Co in Fm-3m, (001) surface, 8.8 Å film
functional: DFT (PBE)
⟨d_NN⟩: 2.452 Å
geometric slab thickness excluding atomic radii: 6.939 Å
shortest interatomic contact: 2.443 Å

anti-Ruddlesden-Popper Ca4P2O, (100) facet, 11.3 Å thick
functional: DFT (r2SCAN)
⟨d_NN⟩: 2.509 Å
geometric slab thickness excluding atomic radii: 9.457 Å
shortest interatomic contact: 2.243 Å

As1 In2 P1 in I-42d, (110) facet, 17.2 Å thick
functional: DFT (PBE)
⟨d_NN⟩: 2.594 Å
geometric slab thickness excluding atomic radii: 15.59 Å
shortest interatomic contact: 2.542 Å

aluminum antimonide, (110) facet, 19.5 Å thick
functional: DFT (LDA)
⟨d_NN⟩: 2.635 Å
geometric slab thickness excluding atomic radii: 17.79 Å
shortest interatomic contact: 2.615 Å

Ti3GaAl2 in P2/m, (001) surface, 13.9 Å film
functional: DFT (PBE)
⟨d_NN⟩: 2.780 Å
geometric slab thickness excluding atomic radii: 11.82 Å
shortest interatomic contact: 2.759 Å

cobalt digermanide in P-3m1, (10-10) facet, 10.5 Å thick
functional: DFT (PBE)
⟨d_NN⟩: 2.349 Å
geometric slab thickness excluding atomic radii: 9.156 Å
shortest interatomic contact: 2.323 Å

B20 PtAl, (001) facet, 7.4 Å thick
functional: DFT (PBE)
⟨d_NN⟩: 2.546 Å
geometric slab thickness excluding atomic radii: 5.591 Å
shortest interatomic contact: 2.515 Å

Br1 P1 Ti1 in P3m1, atomically thin sheet, 5-layer-thick film
functional: r2SCAN+D3(BJ)
⟨d_NN⟩: 2.491 Å
z_max − z_min of the atomic positions: 27.38 Å
average interlayer distance d: 6.091 Å

Ag2 Ba1 Se4 Ti1 in I222, (001) facet, 4.2 Å thick
functional: DFT (PBEsol)
⟨d_NN⟩: 2.546 Å
geometric slab thickness excluding atomic radii: 2.743 Å
shortest interatomic contact: 2.425 Å

Ba1 Ge1 In2 Si1 in I4mm, (100) facet, 4.6 Å thick
functional: DFT (PBEsol)
⟨d_NN⟩: 2.818 Å
geometric slab thickness excluding atomic radii: 2.998 Å
shortest interatomic contact: 2.514 Å

CdPb in P-6m2, (11-20) surface, 8.5 Å film
functional: DFT (PBEsol)
⟨d_NN⟩: 3.050 Å
geometric slab thickness excluding atomic radii: 6.758 Å
shortest interatomic contact: 2.920 Å

As2 Cd1 Hf1 O8 in I-4m2, (100) facet, 3.4 Å thick
functional: DFT (PBEsol)
⟨d_NN⟩: 1.802 Å
geometric slab thickness excluding atomic radii: 2.727 Å
shortest interatomic contact: 1.687 Å